First-principles data

CsK₂Ag₃C₆ in C2/m by r2SCAN → E_form 0.28 eV per atom
Zr₄AlC₂As in P6̄m2 by PBEsol → E_form -0.88 eV per atom
BaSrZn₂Si₂ in P3̄m1 by SG4 → E_form -0.41 eV per atom
H₂InIBr₄ in P1 by PBEsol+D3(BJ) → E_form -0.81 eV per atom
Na₂HfF₆ in P6̄2m by r2SCAN+D3(BJ)-ATM → E_form -3.66 eV per atom
Si₃GeSn₂ in P3m1 by GAM → E_form 0.16 eV per atom
YGaGe₂ in P4/mmm by LDA → E_form -0.55 eV per atom
TaNbAsSb in Pmm2 by r2SCAN → E_form -0.38 eV per atom
IrCu₇ in P4/mmm by r2SCAN+SOC → E_form 0.05 eV per atom
BaAu₂BP in I4mm by LDA → E_form -0.26 eV per atom
Ba2ZnF6 in P-3m1 by r2SCAN → E_form -3.67 eV per atom
AlBiTe2 in C2/c by PBEsol → E_form -0.19 eV per atom
RbAuSeS in Pmc2₁ by r2SCAN+rVV10 (remark: doubtful: it includes the strain energy of another functional's geometry) → E_form -0.72 eV per atom
TiPdCuIn in F4̄3m by OFR2 → E_form -0.39 eV per atom
chalcopyrite BeSiAs₂ by r2SCAN → E_form -0.30 eV per atom
ScGaAl₂N₄ in Pmm2 by vdW-DF2 → E_form -1.30 eV per atom
Ca2Cu2SiGe in P-6m2 by HSE06 (remark: doubtful: it relaxed to a cell whose proportions differ from the given one's by over 8%) → E_form -0.38 eV per atom
Pd₂Ga₃ in P3̄m1 by rMS-RPBEl → E_form -0.59 eV per atom
MgHfAg₄ in Cmmm by r2SCAN+SOC → E_form -0.08 eV per atom
TiRhNiCu in Pmmm by PBEsol → E_form -0.50 eV per atom
Zr₂WAu in Fm3̄m by PBEsol → E_form -0.18 eV per atom
CaMoO₄ in P2/c by HSE06 → E_form -2.50 eV per atom; vs experimental value: CaMoO4 (I41/a): formation enthalpy = -1541.4 kJ/mol (single crystal, 298 K)
SiF₃ in Fm3̄m by SCAN+rVV10 → E_form -2.74 eV per atom
BaSrCa₂Bi₂O in I4mm by MACE-MPA-0 (machine-learned potential) → E_form -1.58 eV per atom
Ta₂NbWRu₂ in Cmmm by optB88-vdW (remark: doubtful: it includes the strain energy of another functional's geometry) → E_form -0.28 eV per atom
PdAuAgIn in I4̄m2 by r2SCAN+SOC → E_form -0.29 eV per atom
Sb₃AlAs₄ in P3m1 by AM05 → E_form 0.07 eV per atom
Hf₄CuGeN₂ in P6̄m2 by MACE-MPA-0 (machine-learned potential) → E_form -1.02 eV per atom
Sn₂SeS in I4₁/amd by PET-OMat-S (machine-learned potential) → E_form -0.42 eV per atom
LaSi₂Al₂ in I4/mmm by PBEsol → E_form -0.44 eV per atom
VPdS₂ in R3̄m by PET-OMat-S (machine-learned potential) → E_form -0.68 eV per atom
LaScP₂ in R3̄m by HSE06 (remark: doubtful: it includes the strain energy of another functional's geometry) → E_form -1.68 eV per atom